K3CrO4 (I-42m): theory against experiment

### Lattice constant a
| source | value | notes |
|---|---|---|
| DFT (PBEsol) | 6.469 Å | calculated |
| expt. | 5.91 Å | β, powder, X-ray diffraction |

### Lattice constant c
| source | value | notes |
|---|---|---|
| DFT (PBEsol) | 6.942 Å | calculated |
| expt. | 8.11 Å | β, powder, X-ray diffraction |